Al$_{2}$Sc (space group No. 227), freestanding (100) thin film (t = 0.5 nm), 5 atomic layers, Al-terminated on both faces, 300 K, current along the less conductive in-plane <110> axis by DFT-r2SCAN (remark: not checked against measurements) → G$_{ball}$/W 2.72 G₀/nm, area-normalized ballistic conductance 0.418 ×10¹⁵ S/m², area-normalized ballistic conductance relative to bulk 0.769, electrical conductivity normalized to the bulk value for the same constant relaxation time 0.891
WSi2 (space group I4/mmm), free-standing 1.14 nm thick (110) film, 5 atomic layers, with 5.6 O atoms/nm² adsorbed in an ordered layer on the top face, 300 K, current along [1-1-1] by PBEsol + non-self-consistent spin-orbit coupling on rescaled r2SCAN geometries (remark: not checked against measurements) → G$_{ball}$/W 5.13 G₀/nm, area-normalized ballistic conductance 0.350 ×10¹⁵ S/m², area-normalized ballistic conductance relative to bulk 2.14, electrical conductivity normalized to the bulk value for the same constant relaxation time 0.846, G$_{bal}$/G$_{bal}$,clean along the same crystal direction 0.871